Computed values

At the optB86b-vdW level, Al3 As2 Ga1 Se1 Sn1 [Cm] (remark: doubtful: it includes the strain energy of another functional's geometry) shows an energy of formation of -0.3 eV per atom.
At the DFT (r2SCAN) level, Pd1 Pt1 Zn1 Zr1 [Imm2] (using the ZrPtNiZn cell parameters) (remark: without LO-TO splitting) shows a top optical phonon of 215 cm⁻¹.